Simulation summary

a vacancy of O at the head-to-tail 90° domain wall on (011) in polar orthorhombic (Pca21) Hf0.5Zr0.5O2, a twin that exchanges b and c, by the operation (a,c,b), cations ordered in planes that alternate along a, charge 0, defect at (0.25, 0.75, 0.75) of the non-polar parent's cell, 3-fold O site, one defect per 75 Å² of wall, wall moving with oxygen staying in its cation tetrahedron; r2SCAN+rVV10 (remark: not checked against measurements); barrier for the same area of wall without the defect: 0.067 eV
Lu dopant on the Hf site at the 180° (010) domain wall in orthorhombic Pca2_1 Hf₀.₅Zr₀.₅O₂, with the tetragonal pattern reversed and the polar layers in register, which is locally Pbca, cations ordered in planes that alternate along c, charge -1, defect at (0, 0, 0) of the non-polar parent's cell, one defect per 53 Å² of wall, wall moving with oxygen crossing the cation plane; HSE06 on r2SCAN+rVV10 geometries (remark: not checked against measurements); barrier for the same area of wall without the defect: 0.849 eV